With r²SCAN, we obtain for H at an O vacancy near the interface of SiO2 with the polar faces of 4H-SiC (5.0 Å into the amorphous SiO2 from interface 1, the Si face (0001) of 4H-SiC against SiO2) (remark: one site in one model; not checked against measurements) a binding energy (positive if bound) relative to interstitial H 4.1 Å into the amorphous SiO2 (Fermi level at the VBM of 4H-SiC) of 0.92 eV, a binding energy (positive if bound) relative to interstitial H 4.1 Å into the amorphous SiO2 (Fermi level at mid-gap of 4H-SiC) of 0.94 eV and a binding energy (positive if bound) relative to interstitial H 4.1 Å into the amorphous SiO2 (Fermi level at the CBM of 4H-SiC) of 0.81 eV.